{"formula": "SnSb2As", "sg": "Pmm2", "xc": "DFT-PBEsol", "volume [Å3/atom]": 26.8}
{"formula": "Nb3Ta2Ge", "sg": "R-3m", "xc": "DFT (r2SCAN)", "volume [Å3/atom]": 17.8}
{"formula": "Ir3Zr2Mg", "sg": "P4/mmm", "xc": "BEEF-vdW", "volume [Å3/atom]": 17.4}
{"formula": "AgCu2Pd3", "sg": "P-3m1", "xc": "DFT (r2SCAN)", "volume [Å3/atom]": 14.3}
{"formula": "In3AuBa2", "sg": "Cm", "case": "-3% biaxial strain in the (001) plane", "xc": "DFT (r2SCAN)", "volume [Å3/atom]": 30.1}
{"formula": "Al2BAs3", "sg": "P3m1", "case": "-0.5% uniaxial strain along [0001]", "xc": "DFT-PBEsol", "volume [Å3/atom]": 19.8}
{"formula": "RuFeMn2", "sg": "Pmm2", "case": "at 4 GPa", "xc": "DFT-PBEsol", "volume [Å3/atom]": 10.9}
{"formula": "MgCd2PClI2", "sg": "Pm", "xc": "MACE-MPA-0 (machine-learned potential)", "volume [Å3/atom]": 34.7}
{"formula": "RhGaS", "sg": "Pmn21", "xc": "DFT-PBEsol", "volume [Å3/atom]": 15.8}
{"formula": "In2ScAg3Te6", "sg": "C2", "xc": "DFT (r2SCAN)", "volume [Å3/atom]": 34.0}
{"formula": "Cu2NiBa", "sg": "R-3m", "xc": "SCAN", "volume [Å3/atom]": 20.2}
{"formula": "Cu2Sr3O5", "sg": "Immm", "xc": "DFT-PBEsol", "volume [Å3/atom]": 13.7}
{"formula": "Sb2SSe2", "sg": "C2/m", "xc": "r²SCAN+D3(BJ)", "volume [Å3/atom]": 26.1}
{"formula": "Ti5NbC6", "sg": "P-3m1", "xc": "GFN1-xTB (tight binding)", "volume [Å3/atom]": 9.3}
{"formula": "PdInAu2Sb2", "sg": "R3m", "xc": "PET-OMat-S (machine-learned potential)", "volume [Å3/atom]": 23.8}
{"formula": "Al2GeO", "sg": "I-42d", "xc": "DFT (r2SCAN)", "volume [Å3/atom]": 15.7}
{"formula": "AlNi6As", "sg": "P4/mmm", "xc": "PET-OMat-S (machine-learned potential)", "volume [Å3/atom]": 11.3}
{"formula": "Y2SiS", "sg": "R-3m", "xc": "DFT (r2SCAN)", "volume [Å3/atom]": 23.4}
{"formula": "Pt5YTe", "sg": "P4/mmm", "xc": "vdW-DF3-opt2", "volume [Å3/atom]": 18.5}
{"formula": "Ag2Pt5Pd", "sg": "Immm", "xc": "PET-OMat-S (machine-learned potential)", "volume [Å3/atom]": 15.9}
{"formula": "MnMg3O4", "sg": "Pm-3m", "xc": "DFT (LDA)", "volume [Å3/atom]": 9.3}
{"formula": "ZnCuLiMg", "sg": "F-43m", "xc": "DFT-PBEsol", "volume [Å3/atom]": 14.8}
{"formula": "Be2Si2P3As", "sg": "C2", "xc": "N12", "volume [Å3/atom]": 16.5}
{"formula": "AgAuSe4", "sg": "P2/c", "xc": "DFT (r2SCAN)", "volume [Å3/atom]": 23.9}